{"formula": "clean (100) surface of CaO", "case": "reaction Ca* + HfCl4(g) → [1 Hf in Ca's place, with 2 Cl adsorbed]* + CaCl2(g) at a top Ca atom (originally bonded to 5 O), 1.37 nm² supercell", "xc": "HSE06-D3(BJ)//r²SCAN+rVV10", "remark": "not checked against measurements", "reaction energy of the conversion [eV]": -2.59}
{"formula": "bare m-ZrO2(-111) surface", "case": "reaction Zr* + 2 Al(C2H5)3(g) → [2 Al in Zr's place, with 2 C2H5 adsorbed]* + Zr(C2H5)4(g) at a top Zr atom (originally bonded to 6 O), 1.33 nm² supercell", "xc": "HSE06-D3(BJ)//r²SCAN+rVV10", "remark": "not checked against measurements; a state may be metastable", "reaction energy of the conversion [eV]": -0.85}